{"compound": "trigonal ordered TaMoS2.5Se1.5", "space_group": "P3m1", "system": "Sb substituting for Ta (next to 3 S and 3 Se), 1 out of 6", "method": "r²SCAN+D3(BJ)", "average DOS within approximately ±0.4 eV of the Fermi level [states/eV per atom]": 0.315}
{"compound": "tetragonal FeS4Sc2", "space_group": "I4_1/amd", "method": "DFT-HSE06", "average DOS within approximately ±0.4 eV of the Fermi level [states/eV per atom]": 0.000, "max. atomic spin moment ms [μB]": 3.471}
{"compound": "tetragonal Sb2Sc2YZr", "space_group": "I4mm", "system": "neutral Zr vacancy, 30 atoms per supercell", "method": "TM", "average DOS within approximately ±0.4 eV of the Fermi level [states/eV per atom]": 1.068}
{"compound": "monoclinic Br2Ti", "space_group": "C2/m", "system": "neutral Ti self-interstitial, supercell of 36 atoms, under titanium-rich conditions", "method": "HSE06+D3(BJ)", "remark": "doubtful: it includes the strain energy of another functional's geometry", "formation energy E_f [eV]": -1.1}